Simulation summary

At the LAK on r²SCAN geometries level, a Ga atom (with a share of the trapped electrons; neighbours O at 1.87, 1.96 and 2.21 Å; nearest metal In at 2.68 Å; 1.25 Å from the defect) at an O vacancy (charge 0; the missing O was bonded to 1 In and 2 Ga; nearest metals Ga at 1.2 Å, In at 2.2 Å, Ga at 2.6 Å, Ga at 2.8 Å and Ga at 3.5 Å) in amorphous In-Ga-O with In:Ga = 1:2 (remark: such values missed their lab check; a learned potential made the glass) shows a ⁷¹Ga quadrupolar coupling constant C_Q of 32.4 MHz and a quadrupolar asymmetry of 0.37.

At the LAK on r²SCAN geometries level, a Ga atom (bonded to 4 O; 3.90 Å from the defect) at interstitial H (charge -1; as H on metal; nearest metals In at 1.8 Å, Ga at 1.9 Å, Ga at 2.3 Å, In at 2.6 Å and Ga at 3.7 Å) in amorphous indium gallium zinc oxide with an atomic ratio of In:Ga:Zn = 3:2:1 (remark: such values missed their lab check; a learned potential made the glass; usually not the lowest form at this charge; includes a lasting rearrangement of the glass) shows a ⁷¹Ga quadrupolar coupling constant C_Q of 15.6 MHz.

At the HSE06 on r²SCAN geometries level, a Ga atom (bonded to 5 O at 1.88 to 1.95 Å) in amorphous In-Ga-O with In:Ga = 2:1 (quenched sample no. 7, free of defects) (remark: such values missed their lab check; a learned potential made the glass) shows a ⁷¹Ga quadrupolar coupling constant C_Q of 21.2 MHz.

According to DFT-r2SCAN, a Ga atom (bonded to 4 O; to 5 O without the defect; 2.23 Å from the defect) at an O vacancy (charge +2; the missing O was bonded to 1 Ga and 3 Zn; nearest metals Ga at 2.2 Å, Zn at 2.7 Å, Zn at 2.8 Å, Zn at 2.8 Å and Zn at 3.1 Å) in amorphous Ga-Zn-O with Ga:Zn = 1:1 (remark: such values missed their lab check; a learned potential made the glass; includes a lasting rearrangement of the glass) has a ⁷¹Ga quadrupolar coupling constant C_Q of 19.3 MHz and a quadrupolar asymmetry of 0.32.

According to DFT-r2SCAN, a Ga atom (bonded to 5 O; 3.02 Å from the defect) at an O vacancy (charge +2; the missing O was bonded to 2 In and 1 Ga; nearest metals In at 2.1 Å, In at 2.7 Å, Ga at 3.0 Å, Ga at 3.0 Å and Ga at 3.2 Å) in amorphous In-Ga oxide (In:Ga = 1:1) (remark: such values missed their lab check; a learned potential made the glass; includes a lasting rearrangement of the glass) has a ⁷¹Ga quadrupolar coupling constant C_Q of 16.9 MHz and a quadrupolar asymmetry of 0.32.

According to HSE06 on r²SCAN geometries, a Ga atom (bonded to 4 O at 1.82 to 1.85 Å) in amorphous Ga-Zn-O with Ga:Zn = 5:1 (quenched sample no. 4, free of defects) (remark: such values missed their lab check; a learned potential made the glass; the sign means little, as η is near 1) has a ⁷¹Ga quadrupolar coupling constant C_Q of 7.3 MHz.

According to DFT-r2SCAN, a Ga atom (bonded to 4 O at 1.85 to 1.88 Å) in amorphous In-Ga-Zn oxide (In:Ga:Zn = 1:4:1) (defect-free, quenched sample 6) (remark: such values missed their lab check; a learned potential made the glass) has a ⁷¹Ga quadrupolar coupling constant C_Q of 16.4 MHz and a quadrupolar asymmetry of 0.78.

According to HSE06 on r²SCAN geometries, a Ga atom (bonded to 4 O; 2.27 Å from the defect) at an O vacancy (charge +2; the missing O was bonded to 2 Ga and 1 Zn; nearest metals Ga at 1.7 Å, Ga at 2.3 Å, Zn at 2.5 Å, Ga at 3.4 Å and Zn at 3.7 Å) in amorphous In-Ga-Zn oxide (In:Ga:Zn = 2:3:1) (remark: such values missed their lab check; a learned potential made the glass; includes a lasting rearrangement of the glass) has a ⁷¹Ga quadrupolar coupling constant C_Q of -23.1 MHz.

At the HSE06 on r²SCAN geometries level, a Ga atom (bonded to 5 O; 3.48 Å from the defect) at an O vacancy with one H 2.5 Å away (charge -1; as H on metal; the missing O was bonded to 3 Ga; the metals nearest to the vacant site are Ga at 1.1 Å, Ga at 1.6 Å, Ga at 2.5 Å, Ga at 3.1 Å and Ga at 3.4 Å) in Ga2O3 in the amorphous phase (remark: such values missed their lab check; a learned potential made the glass; metals trap two of the electrons) shows a ⁷¹Ga quadrupolar coupling constant C_Q of 14.0 MHz.

According to HSE06 on r²SCAN geometries, a Ga atom (bonded to 5 O; 3.50 Å from the defect) at interstitial H (charge -1; as a hydroxyl; nearest metals Zn at 2.3 Å, Zn at 2.4 Å, Zn at 2.6 Å, Ga at 2.8 Å and Ga at 3.5 Å) in amorphous indium gallium zinc oxide with an atomic ratio of In:Ga:Zn = 1:2:1 (remark: such values missed their lab check; a learned potential made the glass; metals trap two of the electrons, and in HSE06 such forms are almost never as stable as charge +1; includes a lasting rearrangement of the glass) has a ⁷¹Ga quadrupolar coupling constant C_Q of -19.3 MHz.

According to LAK on r²SCAN geometries, a Ga atom (bonded to 5 O; 2.59 Å from the defect) at interstitial H (charge +1; as a hydroxyl; nearest metals Ga at 2.5 Å, In at 2.6 Å, Ga at 2.6 Å, In at 2.6 Å and Ga at 2.7 Å) in amorphous In-Ga-O with In:Ga = 1:5 (remark: such values missed their lab check; a learned potential made the glass) has a ⁷¹Ga quadrupolar coupling constant C_Q of 9.3 MHz.

At the LAK on r²SCAN geometries level, a Ga atom (neighbours O at 1.79, 1.90, 1.91 and 1.94 Å; nearest metal Ga at 2.81 Å; 2.4 Å from the defect) at an O vacancy (charge +2; the missing O was bonded to 1 Ga and 2 Zn; nearest metals Zn at 1.8 Å, Ga at 2.4 Å, Zn at 2.5 Å, Zn at 2.7 Å and Ga at 2.8 Å) in amorphous indium gallium zinc oxide with an atomic ratio of In:Ga:Zn = 1:3:6 (remark: such values missed their lab check; a learned potential made the glass; includes a lasting rearrangement of the glass; the sign means little, as η is near 1) shows a ⁷¹Ga quadrupolar coupling constant C_Q of 29.2 MHz and a quadrupolar asymmetry of 0.98.

According to LAK on r²SCAN geometries, a Ga atom (bonded to 4 O; 3.49 Å from the defect) at an O vacancy holding two H (charge 0; as two H on metals; the missing O was bonded to 1 In, 1 Ga and 1 Zn; nearest metals Ga at 1.7 Å, Zn at 2.0 Å, In at 2.6 Å, Zn at 3.0 Å and In at 3.6 Å) in amorphous InGaZnO4 of low density (5.24 g/cm³) (remark: such values missed their lab check; a learned potential made the glass; includes a lasting rearrangement of the glass) has a ⁷¹Ga quadrupolar coupling constant C_Q of 6.7 MHz.

At the DFT-r2SCAN level, a Ga atom (bonded to 4 O; 3.98 Å from the defect) at an O vacancy holding one H (charge +1; as H on metal; the missing O was bonded to 2 Ga and 2 Zn; nearest metals Ga at 2.2 Å, Zn at 2.4 Å, Ga at 2.4 Å, Zn at 2.6 Å and Ga at 3.5 Å) in amorphous Ga-Zn-O with Ga:Zn = 2:1 (remark: such values missed their lab check; a learned potential made the glass; the sign means little, as η is near 1) shows a ⁷¹Ga quadrupolar coupling constant C_Q of 18.0 MHz and a quadrupolar asymmetry of 0.93.

At the HSE06 on r²SCAN geometries level, a Ga atom (bonded to 4 O; 2.92 Å from the defect) at interstitial H (charge -1; as H on metal; nearest metals Zn at 1.6 Å, Ga at 2.9 Å, In at 3.0 Å, Zn at 3.0 Å and In at 3.5 Å) in amorphous indium gallium zinc oxide with an atomic ratio of In:Ga:Zn = 2:1:2 (remark: such values missed their lab check; a learned potential made the glass; usually not the lowest form at this charge; the sign means little, as η is near 1) shows a ⁷¹Ga quadrupolar coupling constant C_Q of -21.3 MHz.

At the HSE06 on r²SCAN geometries level, a Ga atom (bonded to 5 O; 3.85 Å from the defect) at an O vacancy (charge 0; the missing O was bonded to 2 Ga and 1 Zn; nearest metals Zn at 1.5 Å, Ga at 1.9 Å, Ga at 2.4 Å, Zn at 3.2 Å and Zn at 3.4 Å) in amorphous Ga-Zn-O with Ga:Zn = 1:2 (remark: such values missed their lab check; a learned potential made the glass) shows a ⁷¹Ga quadrupolar coupling constant C_Q of -16.1 MHz.